VNb4Ta3C5N3 [Cm, no. 8] by RPBE -> N(E) within ~0.4 eV of EF 0.593 states/eV per atom
WNbS3Se [P3m1, no. 156] by LDA (remark: doubtful) -> N(E) within ~0.4 eV of EF 0.376 states/eV per atom